Crystal & System & Method & Remark & Transition level above valence band of Si0.5Ge0.5 (+1/-1) [eV] & Transition level below conduction band of Si0.5Ge0.5 (+1/-1) [eV] & Transition level above valence band of Si (+1/-1) [eV] & Transition level below conduction band of Si (+1/-1) [eV] \\
\hline
interstitial H near the interface of pseudomorphic Si0.5Ge0.5 on Si(001) & 7.4 Å into the Si0.5Ge0.5 from interface 1, bonded to 1 Ge + 1 Si at charge +1, bonded to 1 Si at charge -1 & hybrid DFT (HSE06) & one site in one model; this method missed its lab check & 0.23 & 0.51 & 0.74 & 0.39 \\